Calculated properties

* thermal ALD of Rh on Rh(100) from Rh(CH2CHCHCH2)Cp, then O2, doses: 10 Pa for 2 s then 100 Pa for 10 s, with 5 s purges: a mean-field microkinetic model on r²SCAN+rVV10//rev-vdW-DF2 (worse than guessing on published processes) (remark: this model missed its lab check; the precursor already loosens a ligand as it lands; the model has no sink for the precursor's carbon, so any that stays limits growth; saturation is unsure, as dense layers rebuild the surface; self-limited growth) net Rh loading per cycle at T = 200 °C 3.2 atoms/nm², net Rh loading per cycle at T = 300 °C 2.2 atoms/nm², net Rh loading per cycle at T = 400 °C 1.8 atoms/nm²